Computed values

According to optB88-vdW//rev-vdW-DF2, the reaction Rh(CH2CHCHCH2)Cp(g) + 47/2 H2O2(g) → Rh(s) + 9 CO2(g) + 29 H2O(g) (remark: this method missed its lab check, putting depositions too far uphill) has an electronic reaction energy of -73.84 eV, a reaction free energy with each gas at 1 bar (200 °C) of -82.90 eV, a reaction free energy with each gas at 1 bar (300 °C) of -84.71 eV and a reaction free energy with each gas at 1 bar (400 °C) of -86.45 eV.